Q: What does r2SCAN+rVV10 give for the (001) surface of lithium ruthenium oxide (LiRuO3) (P2_1/m, monoclinic) (film thickness 7.1 Å)?
A: The specific surface energy is 1.08 J/m^2.

Q: What does HSE give for the (10-11) surface of hcp ruthenium metal (film thickness 6.1 Å) (remark: doubtful: it includes the strain energy of another functional's geometry)?
A: The specific surface energy is 3.41 J/m^2.

Q: What does r²SCAN give for the (100) surface of GdCuOSe (P4/nmm, tetragonal) (film thickness 7.8 Å) (remark: doubtful: it includes the strain energy of another functional's geometry)?
A: The specific surface energy is 0.95 J/m^2.

Q: What does LDA give for the (110) surface of intermetallic FeNiZn2 (P4/mmm, tetragonal) (film thickness 7.4 Å) (remark: doubtful: it includes the strain energy of another functional's geometry)?
A: The specific surface energy is 2.54 J/m^2.

Q: What does HSE give for the (100) surface of Sr2CuWO6 (I4/m) (5.4 Å film) (remark: doubtful: it includes the strain energy of another functional's geometry)?
A: The specific surface energy is 0.78 J/m^2.

Task: estimate the GGA-PBEsol result for the (010) surface of PtNiCu3 (Imm2) (5.3 Å film).
Answer: specific surface energy 2.10 J/m^2

Q: What does PET-OMat-S (machine-learned potential) give for the (110) surface of intermetallic Hf5MoRu4 (P4/mmm, tetragonal) (film thickness 6.8 Å)?
A: The specific surface energy is 2.18 J/m^2.

Task: estimate the AM05 result for the (100) surface of CsTiSeS2 (P-1) (21.5 Å film) (remark: doubtful: it includes the strain energy of another functional's geometry).
Answer: specific surface energy 0.26 J/m^2

Task: estimate the GGA-PBEsol result for the (110) surface of Cd2OTe (I-42d) (6.1 Å film).
Answer: specific surface energy 0.43 J/m^2

Task: estimate the r²SCAN result for the (001) surface of rubidium titanium selenide (RbTiSe2) (C2/c, monoclinic) (film thickness 8.3 Å).
Answer: specific surface energy 0.62 J/m^2

Q: What does SevenNet-0 (machine-learned potential) give for the (110) surface of vanadium mononitride (I4_1md, tetragonal) (film thickness 7.5 Å)?
A: The specific surface energy is 2.17 J/m^2.

Q: What does GGA-PBEsol give for the (010) surface of gold indium antimonide (Au3In2Sb) (Cmcm, orthorhombic) (film thickness 3.7 Å)?
A: The specific surface energy is 0.61 J/m^2.

Task: estimate the PET-OMat-S (machine-learned potential) result for the (001) surface of ZrNiSi (P4/nmm) (6.3 Å film).
Answer: specific surface energy 1.46 J/m^2

Q: What does r²SCAN give for the (101) surface of Fe3Co4 (I4/mmm) (8.3 Å film) (remark: doubtful: it includes the strain energy of another functional's geometry)?
A: The specific surface energy is 2.93 J/m^2.

Q: What does r²SCAN give for the (100) surface of intermetallic LaYBi (I4/mmm, tetragonal) (film thickness 8.9 Å)?
A: The specific surface energy is 0.88 J/m^2.

Task: estimate the GGA-PBEsol result for the (110) surface of WPt2Ge3 (Pmc21) (10.1 Å film).
Answer: specific surface energy 1.69 J/m^2